Task: estimate the r2SCAN result for tetragonal ZrCa2F8 (I-42m).
Answer: B/G 2.98, speed of sound (longitudinal) 6.11 km/s, speed of sound (transverse waves) 2.94 km/s, average sound speed v_avg 3.31 km/s, Debye temperature 411 K and minimum lattice thermal conductivity κ_min 1.2 W m-1 K-1